First-principles data

At the r2SCAN+rVV10 level, a rhenium (0001) coating on dimolybdenum carbide (101) shows a work of separation W_sep of 4.52 J/m^2, an adhesion work (no more than twice the surface energy of the metal) of 4.52 J/m^2, an equilibrium contact angle of 65.8 deg and a separation between the metal and substrate slabs of 1.94 Å.
According to r2SCAN+rVV10, Co(0001) on HfN(001) (rock salt structure) has a work of separation W_sep of 3.35 J/m^2, an adhesion work (no more than twice the surface energy of the metal) of 3.35 J/m^2, an equilibrium contact angle of 71.7 deg and a separation between the metal and substrate slabs of 2.20 Å.
At the r2SCAN+rVV10 level, R-3c AlF3(01-12) on P-4m2 HgCdTe2(100) [zincblende (110)] shows a work of separation W_sep of 0.308 J/m^2, a shortest interatomic distance across the interface of 2.36 Å and an interface dipole of 1.03 eV.
At the r2SCAN+rVV10 level, Fm-3m Ag(111) on Fm-3m Ni(111) shows a work of separation W_sep of 2.82 J/m^2, a shortest interatomic distance across the interface of 2.50 Å and a contact potential difference of -0.422 eV.
At the r2SCAN+rVV10 level, P6/mmm TaB2(0001) on 4H SiC(0001)B, fit 2 (remark: this method failed a lab check: work of separation) shows a work of separation W_sep of 5.34 J/m^2.
At the r2SCAN+rVV10 level, tin dioxide (100) (P4_2/mnm) deposited on gallium arsenide (110) (F-43m) shows a work of separation W_sep of 1.00 J/m^2, a shortest interatomic distance across the interface of 1.86 Å and an interface dipole of 0.780 eV.
According to r2SCAN+rVV10, P63/mmc Mg(0001) on I4/mmm NbPd3(112) has a work of separation W_sep of 2.70 J/m^2, a shortest interatomic distance across the interface of 2.51 Å and a contact potential difference of -1.05 eV.
At the r2SCAN+rVV10 level, P63/mmc Ti2GaC(0001) on R-3c InF3(0001) (remark: this method failed a lab check: work of separation) shows a work of separation W_sep of 5.50 J/m^2.
At the r2SCAN+rVV10 level, sodium iodide (100) (Fm-3m) deposited on CdZnTe2 (001) (P-4m2) [zincblende (100)] shows a work of separation W_sep of 0.361 J/m^2, a shortest interatomic distance across the interface of 3.17 Å and an interface dipole of -0.854 eV.
At the r2SCAN+rVV10 level, lithium fluoride (100) (Fm-3m) deposited on germanium (110) (Fd-3m), fit 2 shows a work of separation W_sep of 0.196 J/m^2, a shortest interatomic distance across the interface of 3.06 Å and an interface dipole of -0.319 eV.
At the r2SCAN+rVV10 level, Fm-3m BaO(100) on Cmc21 Bi2SiO5(110), fit 2 shows a work of separation W_sep of 0.984 J/m^2, a shortest interatomic distance across the interface of 2.09 Å and an interface dipole of -0.883 eV.
According to r2SCAN+rVV10, cadmium (0001) (P6_3/mmc) deposited on Zr3GeO8 (101) (I-42m) (remark: this method failed a lab check: work of separation) has a work of separation W_sep of 0.788 J/m^2.
According to r2SCAN+rVV10, molybdenum ditelluride (001) (P2_1/m) deposited on barium hexafluorostannate (11-20) (R-3) (remark: this method failed a lab check: work of separation) has a work of separation W_sep of 0.226 J/m^2.
According to r2SCAN+rVV10, aluminum (110) (Fm-3m) deposited on Cr5B3 (101) (I4/mcm) has a work of separation W_sep of 3.83 J/m^2, a shortest interatomic distance across the interface of 2.16 Å and a contact potential difference of -0.712 eV.
According to r2SCAN+rVV10, bismuth oxyfluoride (001) (P4/nmm) deposited on 4H silicon carbide (11-20) has a work of separation W_sep of 1.68 J/m^2, a shortest interatomic distance across the interface of 1.76 Å and an interface dipole of -1.93 eV.
At the r2SCAN+rVV10 level, lithium sulfide (110) (Fm-3m) deposited on aluminum phosphide (110) (F-43m) shows a work of separation W_sep of 1.56 J/m^2, a shortest interatomic distance across the interface of 2.38 Å and an interface dipole of -1.69 eV.
According to r2SCAN+rVV10, titanium (10-10) (P6_3/mmc) deposited on titanium dioxide (100) (P4_2/mnm) (remark: this method failed a lab check: work of separation) has a work of separation W_sep of 4.20 J/m^2.
According to r2SCAN+rVV10, zinc chromite (100) (Fd-3m) deposited on barium titanate (100) (P4mm) has a work of separation W_sep of 2.12 J/m^2, a shortest interatomic distance across the interface of 1.90 Å and an interface dipole of 1.27 eV.
According to r2SCAN+rVV10, sodium chloride (100) (Fm-3m) deposited on scandium oxide (110) (Ia-3) has a work of separation W_sep of 0.580 J/m^2, a shortest interatomic distance across the interface of 2.24 Å and an interface dipole of 0.286 eV.
According to r2SCAN+rVV10, barium stannate (110) (Pm-3m) deposited on zinc selenide (110) (F-43m) has a work of separation W_sep of 1.19 J/m^2, a shortest interatomic distance across the interface of 1.99 Å and an interface dipole of -1.13 eV.
According to r2SCAN+rVV10, cobalt (111) (Fm-3m) deposited on boron nitride (0001) (P6_3/mmc) (remark: this method failed a lab check: work of separation) has a work of separation W_sep of 1.07 J/m^2.
At the r2SCAN+rVV10 level, Pnma Na2S5(110) on P4mm BaTiO3(110) shows a work of separation W_sep of 0.593 J/m^2, a shortest interatomic distance across the interface of 2.30 Å and an interface dipole of -0.347 eV.
According to r2SCAN+rVV10, copper aluminum disulfide (110) (I-42d) deposited on yttrium oxide (110) (Ia-3) has a work of separation W_sep of 1.77 J/m^2, a shortest interatomic distance across the interface of 1.75 Å and an interface dipole of 3.41 eV.
According to r2SCAN+rVV10, molybdenum monocarbide (10-10) (P-6m2) deposited on barium stannate (100) (Pm-3m) (remark: this method failed a lab check: work of separation) has a work of separation W_sep of 1.86 J/m^2.